Crystal	Space group	System	Functional	Remark	Result
tetragonal magnesium difluoride	-	substitutional Fe impurity at the Mg site	r2SCAN with HSE06 band edges	a charge may not be stable; a further charge may be stable; the carriers may be the host's own; this method missed its lab check	maximum stable charge state 2 e
β-trisilicon tetranitride	P6_3/m	substitutional C impurity at the N site, 2c (on the threefold axis) N site, charge -1, no free-carrier scattering, 1e20 defects/cm³, averaged over directions	r2SCAN + T-matrix and Boltzmann transport	this method missed its lab check on dopants that give free carriers; the defect's scattering is probably a little low; the change in the bonds probably reaches beyond the atoms calculated; this method makes the pure crystal's conductivity far too high	lattice thermal conductivity κ_L at room temperature for a boundary mean free path of 20 nm 23.7 W m-1 K-1; lattice thermal conductivity κ_L at room temperature for a boundary mean free path of 100 nm 59.7 W m-1 K-1; lattice thermal conductivity κ_L at room temperature for a boundary mean free path of 1000 nm 124 W m-1 K-1
gaseous MnH2	-	name: manganese dihydride	ωB97M-V without VV10//ωB97X-D3(BJ)	-	electric dipole moment 0.01 D
α-quartz silicon(IV) oxide	-	substitutional Mg impurity at the Si site neighboring a missing O atom, charge -1, spin 1/2, about C1 symmetry, nucleus: O with 1 Si at 1.56 Å and 1 Mg at 1.84 Å, 3.38 Å from the atom with the most spin	r2SCAN on HSE06 geometries	in a test radical the isotropic part was over 25% off the all-electron value	isotropic ¹⁷O hyperfine constant A_iso -15.7 MHz; axial component of the ¹⁷O hyperfine tensor, (A∥ − A_iso)/2 -3.37 MHz
gaseous Cu(CNMe)	-	name: (methyl isocyanide)copper	ωB97X-D3(BJ)	-	Hirshfeld atomic charge of Cu -0.12 e; Hirshfeld charge on the methyl isocyanide ligand 0.12 e; Hirshfeld N_α − N_β for the Cu atom 0.93; Hirshfeld spin population on the methyl isocyanide ligand 0.07
an isolated pair of neutral V and Co atoms	-	lowest electronic state found, positive if the Co end is positive	scalar-relativistic r2SCAN	-	dipole moment at a separation of 0.2 Å 1.67 D; dipole moment at a separation of 0.25 Å 0.60 D; dipole moment at a separation of 0.3 Å 0.41 D; dipole moment at a separation of 0.35 Å 1.01 D; dipole moment at a separation of 0.4 Å -0.07 D; dipole moment at a separation of 0.45 Å -2.28 D
Ru(PF2)(PF3)2 adsorbed on Ru(0001)	-	-	optB88-vdW//rev-vdW-DF2	the same calculation in rev-vdW-DF2 missed its lab check	formation energy ΔE_f with respect to solid ruthenium and gaseous HF, PH3 and H2 -7.99 eV
oxygen vacancy in amorphous indium–gallium–zinc oxide (In:Ga:Zn atomic ratio 1:1:2)	-	162-atom sample no. 3	r2SCAN + transition-state theory	a learned potential made the glass; not checked against measurements	base-10 logarithm of the defect diffusivity in cm²/s at 100 °C in the +2 charge state -18.6; base-10 logarithm of the defect diffusivity in cm²/s at 200 °C in the +2 charge state -14.7; base-10 logarithm of the defect diffusivity in cm²/s at 300 °C in the +2 charge state -12.3; base-10 logarithm of the defect diffusivity in cm²/s at 400 °C in the +2 charge state -10.7
Si(100)-(2×1), with one H on each dimer atom	-	reaction Si-H* + Mo(MeCp)(CO)2(NO) → Si-Mo(CO)2(NO)* + MeCpH (Mo(MeCp)(CO)2(NO) = dicarbonyl(methylcyclopentadienyl)(nitrosyl)molybdenum), 1.18 nm² cell, gas at 10 Pa	transition-state theory on rev-vdW-DF2//r2SCAN+rVV10	this method missed its lab check on sticking probabilities; with estimated vibrations	log10(r_net / s⁻¹) per site at 150 °C, competing reactions neglected -19.7; log10(r_net / s⁻¹) per site at 250 °C, competing reactions neglected -16.1; log10(r_net / s⁻¹) per site at 350 °C, competing reactions neglected -13.7; log10(r_net / s⁻¹) per site at 450 °C, competing reactions neglected -11.9
the gas-phase reaction V(NMe2)4 → VH(NMe2)3 + MeN=CH2	-	-	PBE0-D3(BJ)	-	transition-state imaginary wavenumber (magnitude) 197 cm^-1; r‡(C···H), breaking 1.875 angstrom; r‡(V···N), breaking 2.404 angstrom; V-H distance of the forming bond at the TS 1.725 angstrom
amorphous InGaZnO4 quenched at 270 K/ps	-	In atom (bonded to 5 O and 1 H; to 6 O without the defect; 2.11 Å from the defect) at an O vacancy holding one H (charge +1; as H on metal; the missing O was bonded to 2 In and 2 Zn; nearest metals Zn at 2.0 Å, Zn at 2.0 Å, In at 2.1 Å, Zn at 3.2 Å and Ga at 3.3 Å)	LAK on r2SCAN geometries	such values missed their lab check, which had only other elements; a learned potential made the glass; includes a lasting rearrangement of the glass; the sign means little, as η is near 1	nuclear quadrupole interaction constant C_Q(¹¹⁵In) -245 MHz
a shorted capacitor of wurtzite Al0.67Sc0.33N (0001) between Al(111) electrodes	-	8 cation planes thick, ordered alloy with zigzag chains of the rarer cation, fcc Al strained to fit the film, abrupt single-domain model, with 1 N added for each outermost cation at its top interface, polarized away from the top interface	PBEsol with a finer k-mesh on r2SCAN+rVV10 geometries	the same calculation in HSE06 missed its lab check; an electrode reconstructed	E_C − E_F at the interface that the polarisation points away from 1.22 eV; E_C − E_F at the interface that the polarisation points towards 0.80 eV; hole injection barrier at the electrode from which the polarization points away 1.43 eV; Φ_p (P pointing toward the interface) 1.85 eV